Q: What does B2GP-PLYP-D3(BJ)//ωB97X-D3(BJ) give for gaseous AlCl2(iPr-amd) (name: dichloro(N,N'-diisopropylacetamidinato)aluminium) (remark: not checked against measurements; the ion is at best metastable; a dipole-bound anion wouldn't show in this basis)?
A: The adiabatic electron affinity is -0.10 eV.